{"compound": "HgMo2O7", "space_group": "Cmc2_1", "method": "r2SCAN+D4", "density [g/cm³]": 6.67, "energy above competing phases [meV/atom]": 129}